Simulation summary

free-standing Hf₀.₅Zr₀.₅O₂ slab (parent phase: polar orthorhombic Pca21, orientation: (011), cation layers: 8), polarization along c, alternating Hf/Zr cation planes, biaxially strained by -1.5%, bare surfaces; LDA on r2SCAN+rVV10 geometries (remark: not checked against measurements; it may have no barrier to the lower form; only metastable); vacuum level at the polarization's positive face minus that at its negative face -1.85 eV
a free-standing (011) film of 10 cation layers cut from polar orthorhombic (Pca21) ZrO2, polar axis c, bare; LDA on r2SCAN+rVV10 geometries (remark: not checked against measurements; it may have no barrier to the lower form; only metastable); vacuum level at the polarization's positive face minus that at its negative face -1.75 eV